rev-vdW-DF2 gives the elementary step HBr* + O* → OH* + Br* on tetragonal MoSi2(112) with Si termination (remark: the surface itself rearranges) a TS Br···H distance (bond cleavage) of 1.55 angstrom, a H–O distance in the transition state, forming bond of 1.48 angstrom, a ν‡ (magnitude of the imaginary frequency, fixed slab) of 49 cm^-1, a Bader charge on the adsorbate in the transition state (net) of -1.60 e and an E_ZPE(TS) − E_ZPE(IS) of 0.00 eV. rev-vdW-DF2 predicts that the reaction HBr* + O* → OH* + Br* on Mo(110) has a TS Br···H distance (bond cleavage) of 1.51 angstrom, a H–O distance in the transition state, forming bond of 1.94 angstrom, a ν‡ (magnitude of the imaginary frequency, fixed slab) of 92 cm^-1, a Bader charge on the adsorbate in the transition state (net) of -1.11 e and an E_ZPE(TS) − E_ZPE(IS) of 0.00 eV. rev-vdW-DF2 predicts that HBr* + O* → OH* + Br* on the silicon-terminated (110) surface of Mo5Si3 has a TS Br···H distance (bond cleavage) of 1.61 angstrom, a H–O distance in the transition state, forming bond of 1.34 angstrom, a ν‡ (magnitude of the imaginary frequency, fixed slab) of 344 cm^-1, a Bader charge on the adsorbate in the transition state (net) of -1.36 e and an E_ZPE(TS) − E_ZPE(IS) of 0.00 eV. rev-vdW-DF2 predicts that the elementary step *HBr → *Br + *H on W(110) (remark: the saddle is mainly another motion than the bond's breaking) has a TS Br···H distance (bond cleavage) of 1.53 angstrom, a ν‡ (magnitude of the imaginary frequency, fixed slab) of 177 cm^-1, a Bader charge on the adsorbate in the transition state (net) of -0.09 e and an E_ZPE(TS) − E_ZPE(IS) of -0.04 eV.